{"formula": "α-quartz SiO2", "case": "fluorine–phosphorus defect pair (F_O–P_Si), charge +1, spin 1/2, about C1 symmetry, nucleus: O with 1 P at 1.54 Å and 1 Si at 1.69 Å, 1.54 Å from the atom with the most spin", "xc": "r2SCAN on HSE06 geometries", "remark": "this charge is never the stable one", "quadrupole coupling eQVzz/h of ¹⁷O [MHz]": -6.59, "net spin on the atom (in its Voronoi cell) [electrons]": 0.106}
{"formula": "monoclinic HfO2", "case": "interstitial iron atom (Fe_i), charge +2, spin 2, about Ci symmetry, nucleus: O with 4 Hf at 2.17 to 2.28 Å, 2.57 Å from the atom with the most spin, mean of 2 alike", "xc": "DD-PBE0 on HSE06 geometries", "remark": "the sign means little, as η is near 1", "quadrupole coupling eQVzz/h of ¹⁷O [MHz]": 1.41}
{"formula": "alpha-Al2O3", "sg": "#167", "case": "hafnium-on-aluminum substitution (Hf_Al), charge 0, spin 1/2, about C3 symmetry, nucleus: O with 3 Al at 1.84 to 2.00 Å and 1 Hf at 2.17 Å, 2.17 Å from the atom with the most spin, mean of 3 alike", "xc": "r2SCAN on HSE06 geometries", "quadrupole coupling eQVzz/h of ¹⁷O [MHz]": 2.40, "net spin on the atom (in its Voronoi cell) [electrons]": 0.029}